DFT results

crystal  system  functional  remark  segregation energy from a substitutional site in bulk NiSi2 (negative if bound) [eV]
substitutional Al on the Si sublattice at the Σ5 (310)/[001] STGB in fluorite NiSi2  one solute per 0.92 nm² of GB, occupying the most loosely packed Si site  r²SCAN  not checked against measurements  0.93